Q: What does rev-vdW-DF2 give for Br substituting for S in free-standing monolayer 2H-MoS2 (remark: not checked against measurements)?
A: The q = 0 formation energy w.r.t. solid Br and α-S is 1.82 eV.

Task: estimate the r²SCAN+rVV10 result for CO on Se's site in free-standing monolayer 2H-MoSe2 (remark: a lower bound, as the guest's own compounds aren't counted; not checked against measurements).
Answer: charge-neutral formation energy, Mo-rich limit, C from graphite, O from the O2 molecule -0.18 eV and charge-neutral formation energy, Se-rich limit, C from graphite, O from the O2 molecule 0.84 eV

Task: estimate the r²SCAN+rVV10 result for V_Bi in free-standing monolayer BiOCl (remark: the same atoms are lower as another defect; not checked against measurements).
Answer: E_form of the neutral state, Bi-rich limit (μ_Bi = bulk Bi) 7.21 eV

Q: What does HSE give for F on Se's site beside a vacancy of Se across the layer in free-standing monolayer 2H-WSe2 (remark: not checked against measurements)?
A: The E_form (neutral, F2(g) and Se(s) reservoirs) is 2.48 eV.

Task: estimate the r²SCAN+rVV10 result for substitutional point defect F_N in an unsupported h-BN monolayer (remark: depends on the cell's size; not checked against measurements).
Answer: formation energy when neutral (from F2 gas and N2 gas) 2.13 eV

Task: estimate the rev-vdW-DF2 result for H adatom defect on a suspended 1T-ZrSe2 monolayer (remark: depends on the cell's size; not checked against measurements).
Answer: neutral defect formation energy referenced to H2 gas 0.79 eV

Task: estimate the HSE result for Sn substituting for P in free-standing puckered monolayer black phosphorus (remark: depends on the cell's size; not checked against measurements).
Answer: formation energy when neutral (from α-Sn and black P) 1.17 eV and formation energy when neutral (with P from the monolayer itself and the rest from the elements) 1.18 eV

Q: What does r²SCAN+rVV10 give for I-for-S substitution in a freestanding 1T-phase SnS2 monolayer (remark: not checked against measurements)?
A: The q = 0 formation energy w.r.t. solid I and α-S is 0.93 eV.

Q: What does r²SCAN+rVV10 give for interstitial Ni inside the layer of free-standing monolayer InSe (remark: not checked against measurements)?
A: The formation enthalpy of the neutral defect with respect to fcc Ni is 1.09 eV.

Task: estimate the r²SCAN+rVV10 result for O substituting for Te in free-standing monolayer 2H-MoTe2 (remark: not checked against measurements).
Answer: E_form (neutral, O2(g) and Te(s) reservoirs) -1.85 eV

Q: What does HSE give for Pd on W's site in free-standing monolayer 2H-WS2 (remark: a hybrid suits the metal reservoir poorly; a lower bound, as the guest's own compounds aren't counted; not checked against measurements)?
A: The energy of formation when neutral, tungsten-rich, taking palladium from its fcc crystal is 5.14 eV and the energy of formation when neutral, sulfur-rich, taking palladium from its fcc crystal is 2.40 eV.

Task: estimate the HSE result for Au on Se's site in free-standing monolayer 1T-PtSe2 (remark: depends on the cell's size; a hybrid suits the metal reservoir poorly; not checked against measurements).
Answer: formation energy when neutral (from fcc Au and solid Se) 2.17 eV

Q: What does rev-vdW-DF2 give for Pd-for-Pt substitution in a freestanding 1T-phase PtS2 monolayer (remark: a lower bound, as the guest's own compounds aren't counted; not checked against measurements)?
A: The energy of formation when neutral, platinum-rich, taking palladium from its fcc crystal is 0.52 eV and the energy of formation when neutral, sulfur-rich, taking palladium from its fcc crystal is -0.47 eV.

Q: What does HSE give for Au adatom defect on a suspended 1T-HfS2 monolayer (remark: depends on the cell's size; not checked against measurements)?
A: The formation enthalpy of the neutral defect with respect to fcc Au is 2.35 eV.

Q: What does r²SCAN+rVV10 give for substitutional O2 at the S site in a freestanding GaS monolayer (remark: not checked against measurements)?
A: The ΔH_f of the neutral defect from O2 gas and α-S is -4.05 eV.

Task: estimate the HSE result for C_Se substitutional impurity in unsupported 2D penta-PdSe2 (remark: a hybrid suits the metal reservoir poorly; a lower bound, as the guest's own compounds aren't counted; not checked against measurements).
Answer: E_form (neutral), Se-rich, C from graphite 3.52 eV and E_form (neutral), Pd-rich, C from graphite 2.87 eV

Task: estimate the r²SCAN+rVV10 result for N on an outer site of S in free-standing monolayer TiS3 (remark: not checked against measurements).
Answer: ΔH_f of the neutral defect from N2 gas and α-S 1.72 eV